Simulation summary

| Crystal | Case | Method | Remark | Result |
|---|---|---|---|---|
| bare (110) face of molybdenum | reaction EtOH → C2H5O* + H* (by C-H scission; EtOH = ethanol), 1.12 nm² surface unit cell | rev-vdW-DF2//r²SCAN+rVV10 | not checked against measurements | ΔE_rxn (separated reactants → adsorbed products) -1.42 eV |
| the reaction CCHCCHC* → CCHC* + CHC* on Ru(0001) precovered with 9.8 O per nm² | 1.02 nm² cell | optB88-vdW//rev-vdW-DF2 | not checked against measurements; the layer rearranges into a higher form than its reference, and a lower one may exist | reaction energy for separately adsorbed reactants and products 0.67 eV |